First-principles data

With r2SCAN+rVV10, we obtain for P2Se6Sr2 (P2_1/c, No. 14) a shear elastic modulus of 16 GPa and a Young's modulus of 42 GPa.

Calculations on BeGeN2 (Pca21) with DFT-r2SCAN yield a bulk modulus of 188 GPa.

Calculations on MgCd3(CO3)4 (R-3) with DFT-r2SCAN yield a bulk modulus of 108 GPa.

Calculations on a (100) slab of O5TeY2 (P2_1/c, No. 14) with DFT-r2SCAN yield an E_surf of 0.6 J/m2.